First-principles data

formula	symmetry	case	method	remark	result
orthorhombic Mn2Fe3Co3	Pmm2, #25	+2.4% axial strain in the [100] direction	MEAM (force field)	-	strain energy per atom 2.875 meV atom⁻¹; uniaxial stress σ (positive in tension) 2.772 GPa
tetragonal GeBiSbSe4	I-4m2, #119	-	PBEsol+SOC	doubtful: it includes the strain energy of another functional's geometry	enthalpy of formation -0.18 eV/atom